{"formula": "yttrium and germanium co-doped monoclinic HfO2 (P21/c) on 12.5% and 6.25% of cation sites respectively, with 3.12% of O sites vacant for charge compensation", "case": "zero stress, one Hf26Y4Ge2O62 special quasirandom structure (SQS)", "xc": "DFT (PBEsol)", "remark": "not checked against measurements", "mean optical permittivity": 4.79}
{"formula": "interstitial H close to the a-Al2O3/(-201)-oriented β-Ga2O3 interface", "case": "0.2 Å into the β-Ga2O3 from interface 1, bonded to 1 O at charge +1, bonded to 3 Al at charge -1", "xc": "TASK", "remark": "one site in one model; the same calculation in HSE06 missed its lab check", "effective correlation energy U (charge 0) [eV]": -3.27}
{"formula": "the reaction CH3OH* → CH3O* + H* on Rh(111) precovered with 1.9 acac per nm²", "case": "1.57 nm² cell, acac: acetylacetonate", "xc": "rev-vdW-DF2", "remark": "this method missed its lab check on clean surfaces' barriers; the barrier may be too high, as the path starts above the reactants' lowest state; the clean surface's cell may differ in width", "energy of the transition state less that on the clean surface, both relative to the gas [eV]": -0.01}
{"formula": "amorphous SiO2 with one OH group per six Si atoms (Si36O75H6 model)", "case": "reaction Si-O + H2S → Si-SH + H-O of one molecule with one Si-O bond, reactant geometry with the molecule by one typical bond, r(Si–O) = 1.61 Å, θ(Si–O–Si) = 150°, CN(attacked Si) = 4 O, CN(leaving O) = 2 Si", "xc": "r2SCAN+rVV10", "remark": "the glass is a bond-switching model", "Bader charge of the attacked Si [e]": 3.28, "Bader charge of the leaving O [e]": -1.64, "Bader charge of the molecule's S [e]": 0.07, "Bader charge of the transferred H [e]": 0.00}